At the PBE+D3(BJ) level, Janus SnSSe (under biaxial strain of +1% in the (0001) plane) shows a hole effective mass (harmonic mean over directions) of 0.642 m_e, a strain-induced change in total energy of 1.882 meV per atom and an average in-plane stress (tensile positive) of 1.226 GPa.

At the GFN1-xTB (tight binding) level, PbGe5C6 (space group P3m1) shows a hole effective mass (harmonic mean over directions) of 0.894 m_e, a G_Hill of 95.38 GPa, an E_VRH of 236.5 GPa, a c11 of 289.0 GPa and a c12 of 90.27 GPa.

At the mBJ level, Ga2AlP3 (space group I-4m2) (under biaxial strain of +2% in the (001) plane) shows a hole effective mass (harmonic mean over directions) of 0.341 m_e.

According to PBE+D3(BJ), Al4S3Se3 (space group P2/m) (remark: doubtful) has a hole effective mass (harmonic mean over directions) of 0.571 m_e.

At the SCAN level, ZrHfGe2O8 (space group I-4m2) shows a hole effective mass (harmonic mean over directions) of 2.347 m_e.

According to DFT-PBE, NbTaLi2O6 (space group R3) (+3% [0001] uniaxial strain, lateral dimensions fixed) has a hole effective mass (harmonic mean over directions) of 1.820 m_e, a strain-induced change in total energy of 6.362 meV per atom and a stress along the uniaxial loading direction (positive for tension) of 6.582 GPa.

According to TPSS, CdZn2S3 (space group P3m1) (-1.2% uniaxial strain along [1-100]) has a hole effective mass (harmonic mean over directions) of 0.537 m_e, a strain-induced change in total energy of 1.248 meV per atom and a stress along the uniaxial loading direction (positive for tension) of -0.815 GPa.

At the DFT-PBEsol level, Y2Sc3InN6 (space group P3m1) shows a hole effective mass (harmonic mean over directions) of 0.406 m_e.

According to DFT-PBEsol, Al2GaInP4 (space group Cm) (-4.5% equibiaxial strain in (001), other strain components zero) has a hole effective mass (harmonic mean over directions) of 0.303 m_e, a strain-induced change in total energy of 57.16 meV per atom and an average in-plane stress (tensile positive) of -10.28 GPa.

According to DFT-PBE, CuAuNa4P2 (space group C2/m) (+3% equibiaxial strain in (100), other strain components zero) has a hole effective mass (harmonic mean over directions) of 0.496 m_e, a strain-induced change in total energy of 7.302 meV per atom and an average in-plane stress (tensile positive) of 1.827 GPa.

At the DFT-PBEsol level, Ti2ZrHfO8 (space group Amm2) (remark: doubtful) shows a hole effective mass (harmonic mean over directions) of 1.147 m_e.

According to PBE+D4, AlGa3N4 (space group R-3m) (under biaxial strain of +0.75% in the (0001) plane) (remark: doubtful) has a hole effective mass (harmonic mean over directions) of 0.709 m_e.

At the DFT-PBEsol level, GaAlAsP (space group Pm) (-4.5% uniaxial strain along [010]) shows a hole effective mass (harmonic mean over directions) of 0.221 m_e, a strain-induced change in total energy of 17.84 meV per atom and a stress along the uniaxial loading direction (positive for tension) of -5.955 GPa.

At the DFT (LDA) level, Zn2TeSe (space group P3m1) shows a hole effective mass (harmonic mean over directions) of 0.182 m_e.

According to DFT-PBE, Ti2YKO6 (space group P4/mmm) (at a pressure of 3 GPa) (remark: doubtful) has a hole effective mass (harmonic mean over directions) of 1.172 m_e.

At the DFT-PBEsol level, ZnCd3S3Se (space group Pm) (+0.75% [010] uniaxial strain) shows a hole effective mass (harmonic mean over directions) of 0.298 m_e, a strain-induced change in total energy of 0.178 meV per atom and a stress along the uniaxial loading direction (positive for tension) of 0.401 GPa.

At the DFT-PBE level, RbCsH2 (space group R-3m) (remark: doubtful) shows a hole effective mass (harmonic mean over directions) of 0.813 m_e.

According to DFT-r2SCAN, Au6Cs4S5 (space group P31m) (at a pressure of 1 GPa) has a hole effective mass (harmonic mean over directions) of 2.388 m_e.

According to mBJ, Ta2O5 (space group Pbam) (+3.6% [100]/[010] shear strain) (remark: doubtful) has a hole effective mass (harmonic mean over directions) of 7.672 m_e.

At the DFT-PBE level, NaLiNb2O6 (space group R3) (-3.6% biaxial strain in the (0001) plane) (remark: doubtful) shows a hole effective mass (harmonic mean over directions) of 2.356 m_e.

At the DFT-r2SCAN level, MoO2Br2 (space group Cc) (+1.5% [001]/[010] shear strain) shows a hole effective mass (harmonic mean over directions) of 1.398 m_e.

According to rev-vdW-DF2, MoWS3Se (space group P3m1) has a hole effective mass (harmonic mean over directions) of 0.795 m_e.

According to DFT-PBEsol, Ga2Al2SiO8 (space group Cm) (+0.75% biaxial strain in the (001) plane) has a hole effective mass (harmonic mean over directions) of 3.481 m_e, a strain-induced change in total energy of 1.079 meV per atom and an average in-plane stress (tensile positive) of 2.657 GPa.

At the DFT-r2SCAN level, Mn2SeSO8 (space group Amm2) (+2% biaxial strain in the (001) plane) shows a hole effective mass (harmonic mean over directions) of 1.229 m_e, a maximum site-projected spin moment of 4.583 μ_B, a strain-induced change in total energy of 3.764 meV per atom and an average in-plane stress (tensile positive) of 2.636 GPa.

According to DFT-PBE, Pt2BaTe3 (space group P4_12_12) (remark: doubtful) has a hole effective mass (harmonic mean over directions) of 0.549 m_e.

At the WC level, NaBiZrTiO6 (space group Cm) (remark: doubtful) shows a hole effective mass (harmonic mean over directions) of 1.776 m_e.

At the rSCAN level, LuLaO3 (space group P3m1) (remark: doubtful) shows a hole effective mass (harmonic mean over directions) of 1.196 m_e.

At the LAK level, KNaZn2F6 (space group Fm-3m) (-1.5% uniaxial strain along [001]) (remark: doubtful) shows a hole effective mass (harmonic mean over directions) of 1.147 m_e.

According to GLLB-SC, a sheet of W3S4Se2 (both in-plane lattice constants changed by -1.2%) has a hole effective mass (harmonic mean over directions) of 0.436 m_e.

According to DFT-PBEsol, Ti3SrBa2O9 (space group Cmmm) (under biaxial strain of +2% in the (001) plane) (remark: doubtful) has a hole effective mass (harmonic mean over directions) of 1.172 m_e.

At the DFT-PBE level, WO3 (space group Cmcm) (under biaxial strain of +1.6% in the (010) plane) (remark: doubtful) shows a hole effective mass (harmonic mean over directions) of 1.721 m_e.

At the DFT-PBEsol level, MgZnO2 (space group P3m1) (on the lattice of CdZnO2) shows a hole effective mass (harmonic mean over directions) of 0.839 m_e.